{"compound": "Hf3Zr3NbN8", "space_group": "R-3m", "method": "r2SCAN", "plasma frequency ωp [eV]": 4.77, "Fermi-surface rms average of vF [×10⁵ m/s]": 6.02, "product of electrical resistivity ρ and carrier mean free path λ [×10⁻¹⁶ Ω m²]": 14.2, "lowest plasma frequency ωp [eV]": 4.70, "largest principal plasma frequency [eV]": 4.91, "product of resistivity and electron mean free path along the most favourable axis [×10⁻¹⁶ Ω m²]": 13.7}